DFT results

Compound & Case & Functional & Remark & Result \\
\hline
single N-for-O substitution in a low-density model of amorphous InGaZnO$_{4}$ at 5.24 g/cm³ & at an O position whose bonds measured 1.99 and 2.00 Å to Zn and 2.05 and 2.16 Å to In before the defect was created & HSE06 (relaxed in HSE06) & a learned potential made the glass; not checked against measurements, and a related check on crystals missed; one site in one model & effective U of the defect -0.21 eV \\
substitutional silicon defect (Si_C) near the SiO$_{2}$-on-SiC interface (4H polytype, (11$\bar{2}$0) plane) & 4-fold Si-coordinated site in 4H-SiC, 6.8 Å away from interface 2 & TASK & one site in one model; the same calculation in HSE06 missed its lab check & effective correlation energy U for defect charge q = +1 0.35 eV \\